Formula & Case & Theory & Remark & Distance from the moved O to the nearest O (after relaxation) [Å] & Distance from the moved O to the nearest N (after relaxation) [Å] \\
\hline
zero-bias junction of FE Hf$_{0.5}$Zr$_{0.5}$O$_{2}$(001) (Pca2_1) with Ti-terminated TiN(111) on both sides & 8 cation planes thick, ordered alloy, rock-salt TiN strained to fit the film, abrupt single-domain model, polarization counted from cubic fluorite, polarized from bottom to top, with one O moved from the film's outermost layer into the electrode at the bottom interface, one per 79 Å², neutral cell & r²SCAN+rVV10 & not checked against measurements; an electrode reconstructed; the vacancy moved or changed its form; the defect is spread over several sites; the film became distorted at an interface & 2.83 & 2.95 \\